Simulation summary

Crystal  Space group  System  Functional  Result
Pd2LaSbP  P4/nmm, tetragonal  -  r2SCAN+SOC  mean density of states in a window of roughly ±0.4 eV centred on E_F 0.368 states/eV per atom
PbSnRh  Cmce, orthorhombic  superlattice, 1/1 stacking  DFT (PBEsol)  formation energy from the elements -0.25 eV/atom